With RPBE//rev-vdW-DF2, we obtain for SiH3 adsorbed on Ni/Si-terminated NiSi(111) precovered with 0.6 iPr-dad per nm² (1.54 nm² cell, iPr-dad: 1,4-diisopropyl-1,4-diazabutadiene) (remark: the same calculation in rev-vdW-DF2 missed its lab check on clean surfaces) an E$_{f}$ (vs. SiH$_{4}$(g), H$_{2}$(g)) of -0.54 eV. With RPBE//rev-vdW-DF2, we obtain for adsorbed CH$_{2}$OH on Mo(110) (remark: the same calculation in rev-vdW-DF2 missed its lab check) a formation energy relative to CH$_{4}$(g), H$_{2}$O(g) and H$_{2}$(g) of 1.33 eV. Calculations on Ru(cyclo[CCHCHCHCHCH])(chd) adsorbed on Ru(0001) precovered with 7.5 CO per nm² (1.59 nm² cell, chd: 1,3-cyclohexadiene) with rev-vdW-DF2 (remark: this method missed its lab check on clean surfaces) yield a formation energy referenced to solid Ru and gas-phase CH$_{4}$ and H$_{2}$ of 10.70 eV and an adsorption energy penalty vs. the clean surface (positive = weaker binding) of 0.55 eV. Calculations on SiH adsorbed on Si-terminated ZrSi2(021) (axes c < a < b) with RPBE//rev-vdW-DF2 (remark: the same calculation in rev-vdW-DF2 missed its lab check) yield an E$_{f}$ (vs. SiH$_{4}$(g), H$_{2}$(g)) of -0.48 eV. With r2SCAN+rVV10//rev-vdW-DF2, we obtain for CH3C(CH)NCCH adsorbed on Co/Si-terminated CoSi(100) (remark: the same calculation in rev-vdW-DF2 missed its lab check; the slab's lower magnetic state isn't used) a formation energy relative to CH$_{4}$(g), NH$_{3}$(g) and H$_{2}$(g) of 6.52 eV. With r2SCAN+rVV10//rev-vdW-DF2, we obtain for Hf(NH$_{3}$)Br$_{4}$ adsorbed on HfN(100) exposing both Hf and N atoms (remark: the same calculation in rev-vdW-DF2 missed its lab check; the program warned about an electronic state) a ΔE$_{f}$ [Hf(s), HBr(g), NH$_{3}$(g), H$_{2}$(g) reference] of -12.24 eV. With DD-PBE0, we obtain for interstitial O in amorphous In-Ga-Zn oxide (In:Ga:Zn = 3:2:1) (at a site where it rests at charge 0 as a peroxide ion, with O bonded to Ga at 1.91 Å, In at 2.16 Å, and O bonded to Zn at 1.98 Å, Ga at 2.01 Å, Fermi level at the conduction band minimum, against ½O2) (remark: a learned potential made the glass; not checked against measurements, and a related check on crystals missed; one site in one model) a formation energy in charge state 0 of 0.79 eV and a formation energy in charge state -2 of -1.69 eV. Calculations on an interstitial N2 molecule in amorphous In-Zn oxide (In:Zn = 1:2) (at a site beside a void where it rests at charge 0 as an N2 molecule, with N bonded to no metal, and N bonded to Zn at 2.39 Å, Fermi level at the conduction band minimum, against N2 gas) with DFT-HSE06 (remark: a learned potential made the glass; not checked against measurements; without dispersion; one site in one model; includes a lasting rearrangement of the glass) yield a formation energy in charge state 0 of 1.74 eV. Calculations on CH2C(O)CHC(CH2)O adsorbed on Rh(211) with RPBE//rev-vdW-DF2 (remark: the same calculation in rev-vdW-DF2 missed its lab check) yield a formation energy relative to CH$_{4}$(g), H$_{2}$O(g) and H$_{2}$(g) of 6.92 eV. With optB88-vdW//rev-vdW-DF2, we obtain for adsorbed CHCHCHCHCCHC on Ni(111) (remark: the same calculation in rev-vdW-DF2 missed its lab check) an E$_{f}$ (vs. CH$_{4}$(g), H$_{2}$(g)) of 7.64 eV. Calculations on SiH3 adsorbed on Si-terminated tetragonal MoSi2(112) with r2SCAN+rVV10//rev-vdW-DF2 (remark: the same calculation in rev-vdW-DF2 missed its lab check) yield an E$_{f}$ (vs. SiH$_{4}$(g), H$_{2}$(g)) of -0.85 eV. With rev-vdW-DF2, we obtain for adsorbed CHCO on Co(0001) (remark: this method missed its lab check) a formation energy relative to CH$_{4}$(g), H$_{2}$O(g) and H$_{2}$(g) of 2.45 eV.